DFT results

We ran r2SCAN on an O atom (bonded to 3 In and 1 Zn at 2.08 to 2.33 Å) in InGaZnO4 with an amorphous structure (quenched sample no. 3, free of defects) (remark: such values missed their lab check; a learned potential made the glass) and found that its quadrupole coupling C_Q of ¹⁷O is 3.38 MHz and its field-gradient asymmetry η is 0.34.